Simulation summary

Q: What does PET-OMat-S (machine-learned potential) give for C2 Cu3 Fe3 (space group R32, #155)?
A: The C44 is 64.30 GPa, the Poisson's ratio (Voigt–Reuss–Hill average) is 0.345, the polycrystalline longitudinal sound velocity is 5.662 km s⁻¹, the isotropic aggregate VS is 2.751 km s⁻¹ and the θD^el is 422.1 K.